DFT results

compound  symmetry  theory  remark  ω$_{max}$(Γ) [cm⁻¹]
ScH2F  P4/mmm  PET-MAD-S 1.6 (machine-learned potential)  without LO-TO splitting  1396